Compound; Symmetry; System; Method; Remark; Electron affinity [eV]
BSe; Fmm2, orthorhombic; sheet, 2 layers; HISS; doubtful: the result may owe much to the strain of another method's geometry; 2.6
La3CuO6; -; (110) film, about 10 Å thick (on the ordered crystal's own axes); WC; -; 4.4
ScTl5S4; C2/m, monoclinic; sheet, 2 layers; rVV10; -; 4.0
LaZnPO; P4/nmm; (100) surface, 8.0 Å film; r2SCAN+rVV10; -; 2.5